* Zn4SSeTe2 [Cm], +1.5% uniaxial strain along [010]: DFT-HSE06 lowest optical phonon frequency at Γ (imaginary shown as negative) 51.90 1/cm
* CaPtCu2 [R3m, rhombohedral], fixed CaNiCu2 cell: PET-OMat-S (machine-learned potential) lowest optical phonon frequency at Γ (imaginary shown as negative) 84.26 1/cm
* Pd3InC [Pm-3m, cubic]: DFT-r2SCAN atomic volume 14.5 Å³ per atom
* La7Al [Fm-3m, cubic]: WC average DOS within approximately ±0.2 eV of the Fermi level 1.363 states/eV per atom
* NaS2F2 [C2/m, monoclinic]: DFT-HSE06 E_form -1.20 eV atom⁻¹
* Mg2HgZn5Te8 [P3m1, trigonal]: DFT-r2SCAN harmonic mean of the directional hole effective masses 0.303 mₑ
* Cu2GeSTe2 [Imm2, orthorhombic], uniaxial strain ε = +3% along [001]: DFT-r2SCAN (remark: without LO-TO splitting) top zone-centre optical mode 276 1/cm
* MgScGa6 [P4/mmm, tetragonal]: DFT-PBEsol atomic volume 17.1 Å³ per atom
* Ca2CN2Cl2 [C2/m, monoclinic]: DFT-PBEsol bulk modulus B0 54 GPa
* Sc4Se3STe2 [C2, monoclinic], (010) biaxial strain, ε = +2%: DFT-HSE06 atomic volume 27.2 Å³ per atom
* NbCo2Cu [Fm-3m, cubic], +1.5% (001) biaxial strain, out-of-plane dimension fixed: PET-OMAD-S (machine-learned potential) lowest optical phonon frequency at Γ (imaginary shown as negative) 182.5 1/cm
* SnGeSi4 [P3m1, trigonal], uniaxial strain ε = -0.8% along [0001]: DFT (LDA) average DOS within approximately ±0.4 eV of the Fermi level 0.076 states/eV per atom, E(ε) − E(0) 0.694 meV atom⁻¹, tension-positive uniaxial stress -1.280 GPa
* AgSbSe3 [Cmcm, orthorhombic]: BLYP (remark: doubtful: it includes the strain energy of another functional's geometry) E_form 0.00 eV atom⁻¹
* YbWF6 [Fm-3m, cubic]: DFT-HSE06 (remark: doubtful: the result may have an error that comes from the set-up or the analysis; without LO-TO splitting) top zone-centre optical mode 615 1/cm
* CaMgRh2Ge2 [P-3m1, trigonal]: PET-OMat-S (machine-learned potential) atomic volume 18.5 Å³ per atom
* BeCd3SeTe3 [Cm, monoclinic]: r2SCAN+SOC conduction-band effective mass 0.14 mₑ